First-principles data

r2SCAN+rVV10 predicts that Y₂PtZn in P4/mmm has an atomic volume of 21.6 Å3/atom.